Computed values

At the DFT (PBEsol) level, a (112)-oriented surface of Ir2Si (space group No. 62) shows a surface energy σ of 2.43 J/m^2. According to r2SCAN+U, W2Mn3Ni3Li4O16 (space group No. 8) has a calculated bandgap energy of 1.23 eV. At the r2SCAN meta-GGA level, osmium diselenide (space group No. 58) shows a magnetization M of 0.00 μB per atom. At the r2SCAN0 level, ZrSr16Si7O32 (space group No. 1) (spin polarisation off) shows a calculated bandgap energy of 7.20 eV. At the revTPSS level, Co2TaZr2 (space group No. 139) shows a calculated bandgap energy of 0.00 eV. At the r2SCAN+rVV10 level, Sn4Cd3CuAg8Se12S4 (space group No. 8) shows a cell volume per atom of 25.9 Å³ per atom. According to r2SCAN meta-GGA, a (310)-oriented surface of HgAu2Eu (space group No. 63) has a surface energy σ of 0.61 J/m^2. At the r2SCAN meta-GGA level, an isolated Li impurity in Co10FeB3 (space group No. 225) shows an E_sol(Li) of 0.51 eV, a Li solution enthalpy at saturation of 0.51 eV and a ΔV per Li atom of 0.3 Å3. At the r2SCAN meta-GGA level, NbBa2O4 (space group No. 139) (spin polarisation off) shows a ρ_calc of 6.36 g/cm3, an E_coh per atom of 6.14 eV atom⁻¹ and a total DOS at the Fermi energy of 0.393 per eV per atom. According to r2SCAN+rVV10, half-Heusler TiFeTe has a ρ_calc of 7.77 g/cm3 and an E_coh per atom of 4.55 eV atom⁻¹. According to r2SCAN meta-GGA, ScBiO4 (space group No. 65) has an equilibrium crystal shape (ECS) elongation of 1.46, a flatness of the Wulff polyhedron of 1.04, a Wulff area ratio A_{hkl}/A_total for the dominant form of 69 %, a Wulff-averaged surface energy of 0.819 J/m^2, an energy of formation of a 5 nm nanocrystal of -2.044 eV atom⁻¹ and an equilibrium crystal shape (ECS) sphericity Ψ of 0.84. At the a learned potential, on slabs that it relaxed and DFT didn't level, Mn2O4B (space group No. 14) shows a ⟨γ⟩_Wulff (MLIP-relaxed slabs, not DFT-relaxed) of 0.92 J/m^2, a relative area of the predominant {hkl} family on the equilibrium crystal shape (ECS), from MLIP-optimized slabs without DFT reoptimization of 59 %, a flatness of the Wulff construction from slabs optimized with a machine-learned interatomic potential and not with DFT of 1.44, a Wulff shape elongation (MLIP-relaxed slabs, no DFT relaxation) of 1.31 and a Wulff shape sphericity (MLIP-relaxed slabs, no DFT relaxation) of 0.83. According to r2SCAN meta-GGA, neutral Va_Cu in Cu4K2S3 (space group No. 12) has a change in total cell magnetization due to one vacancy of 0.00 μ_B. According to r2SCAN meta-GGA, a (021)-oriented surface of SnYGe (space group No. 63) has a work function Φ of 4.43 eV. According to r2SCAN meta-GGA, ThFe3Al2 (space group P6/mmm) has a ρ_calc of 7.64 g/cm3, an E_coh per atom of 4.72 eV atom⁻¹ and a total DOS at the Fermi energy of 0.678 per eV per atom. At the r2SCAN meta-GGA level, Au3La5 (space group No. 193) shows a formation enthalpy of -0.66 eV atom⁻¹. According to RPBE, a (20-1)-oriented surface of Ga3NiZr2 (space group No. 8) (remark: on the first side of (20−1), next to Ga, Ni and Zr) has a dissociative adsorption barrier of gas-phase N2 (RPBE) of 0.46 eV, an activation barrier Ea for N2(ads) dissociation calculated with the RPBE functional of 0.92 eV, a N2 dissociation TS energy (RPBE) of 0.46 eV and a final-state energy EFS for N2 dissociation (adjacent fragments, RPBE) of -0.71 eV. At the r2SCAN meta-GGA level, LaV3O9 (space group P21/m) shows an elastic shear modulus of 21 GPa and a Young's modulus E of 59 GPa. According to r2SCAN meta-GGA, ZnLuCsS3 (space group No. 63) has a magnetization M of 0.00 μB per atom. At the r2SCAN+rVV10 level, TbTlTe2 (space group No. 166) shows an equilibrium crystal shape (ECS) elongation of 1, a flatness of the Wulff polyhedron of 1.49, a Wulff-averaged surface energy of 0.42 J/m^2, an energy of formation of a 5 nm nanocrystal of -1.120 eV atom⁻¹ and an equilibrium crystal shape (ECS) sphericity Ψ of 0.86. At the DFT-LDA level, a (01-1)-oriented surface of Zr5KTe10 (space group No. 2) shows a work function Φ of 3.45 eV. According to DFT (PBEsol), neutral Va_N in TaTi7N8 (space group No. 225) has a change in total cell magnetization due to one vacancy of 0.00 μ_B. At the r2SCAN meta-GGA level, AlSrSiN3 (space group No. 31) shows an ion-clamped dielectric constant (r²SCAN) of 4.61. According to BEEF-vdW, on RPBE's structures, the (001) surface of Fe5Ni2 (space group I4/mmm) has a BEEF-vdW oxygen adsorption energy E_ads of 0.21 eV. At the r2SCAN meta-GGA level, a (10-1)-oriented surface of Pd2NbTe3 (space group No. 11) shows a surface energy σ of 0.07 J/m^2. According to r2SCAN meta-GGA, GaCu3 (space group No. 194) has a ρ_calc of 8.88 g/cm3, an energy above the lowest-energy combination of other phases of -4 meV/atom and a total DOS at the Fermi energy of 0.30 per eV per atom. According to r2SCAN meta-GGA, HfTaAs (space group Pnma) has an equilibrium crystal shape (ECS) elongation of 1.01, a flatness of the Wulff polyhedron of 1.01, a Wulff area ratio A_{hkl}/A_total for the dominant form of 32 %, a Wulff-averaged surface energy of 1.901 J/m^2, an energy of formation of a 5 nm nanocrystal of -0.524 eV atom⁻¹ and an equilibrium crystal shape (ECS) sphericity Ψ of 0.94. At the r2SCAN meta-GGA level, the (10-11) surface of hcp Al (space group P63/mmc) shows a work function Φ of 4.24 eV. As measured, Al (Fm-3m) has a work function of 4.3 eV (approximate value). According to r2SCAN meta-GGA, the (012) surface of Mg2CdWO6 (space group P21) has a surface energy σ of 1.19 J/m^2. According to r2SCAN meta-GGA, NiCs2As2 (space group No. 63) has a ρ_calc of 4.87 g/cm3, an energy above the lowest-energy combination of other phases of -34 meV/atom and an E_coh per atom of 2.89 eV atom⁻¹. At the r2SCAN meta-GGA level, Ti3N2 (space group No. 167) shows a K0 of 241 GPa. According to r2SCAN meta-GGA, Pt3Fe13 (space group No. 221) has a magnetization M of 2.44 μB per atom.